Simulation summary

Compound & Symmetry & Functional & Remark & Structural energy difference relative to the P63mc form [meV per atom] \\
\hline
SiC & P63/mmc & PET-OMat-S (machine-learned potential) & - & 787.6 \\
rock salt ZnS & - & PBEsol & - & 269.0 \\
zinc blende MoN & - & PET-OMAD-S (machine-learned potential) & doubtful: it includes the strain energy of another functional's geometry & 411.7 \\